Computed values

GW (G₀W₀@PBEsol) predicts that ScCd3AlO6 [R3m] (at 4 GPa) has a calculated E_gap of 1.87 eV.

DFT-PBEsol gives Al3CuSc3Ge2 [No. 189] a ΔHf of -0.68 eV per atom.

BEEF-vdW gives RuYSi [No. 187] a DOS near EF (about ±0.2 eV) of 0.865 states/eV per atom and an avg. Fermi velocity vF of 3.336 10⁵ m/s.

DFT-PBEsol predicts that Al2GaAs2Sb [No. 156] has a lowest ω_opt(Γ) (< 0 if imaginary) of 47.49 cm-1, an average κL at 300 K of 22.80 W/m-K, a κL (⊥ c, 300 K) of 24.81 W/m-K, a lattice contribution to the c-axis thermal conductivity at 300 K of 18.77 W/m-K and a directionally averaged lattice thermal conductivity at 300 K without isotope scattering of 23.11 W/m-K.

optPBE-vdW predicts that HfCa2S4 [No. 139] has a ΔHf of -1.87 eV per atom.

DFT (r2SCAN) predicts that In3BAs3Sb [No. 25] has a DOS near EF (about ±0.2 eV) of 0.050 states/eV per atom.

DFT-PBEsol gives Al3NP2 [No. 21] a compression modulus of 112 GPa.

DFT-PBEsol gives Mg2ScPd2 [C2/m] (+1.6% uniaxial strain along [001], other dimensions held) a nearest-neighbor distance averaged over all atoms of 2.745 Å, a shortest Mg–X distance (X in the first shell) of 2.730 Å and a d_max from Mg to its first coordination shell of 3.407 Å.

DFT-PBEsol gives In3ZnBa [No. 119] a ΔHf of -0.34 eV per atom.

hybrid DFT (HSE06) gives ZnScLa2 [No. 99] (remark: doubtful: it relaxed to a cell whose proportions differ from the given one's by over 8%; without LO-TO splitting) a highest-frequency Γ mode without LO–TO splitting of 182 cm-1.

DFT-PBEsol gives Sn3Ni2Cu4Sb3 [No. 155] (ε_biax = +3% in the (11-20) plane, all other strains zero) a DOS near EF (about ±0.4 eV) of 0.431 states/eV per atom, an elastic strain energy of 21.34 meV per atom and an average in-plane normal stress (+ tensile, − compressive) of 5.824 GPa.

B3LYP predicts that ScHBrI [No. 160] has a calculated E_gap of 3.51 eV.